First-principles data

- galena (lead sulfide) in Fm-3m, iridium substitutional on lead: DD-RSH-CAM nearest-neighbor Ir-S distance (charge state +1) 2.41 Å, displacement of Ir from the lattice site in charge state +1 0.01 Å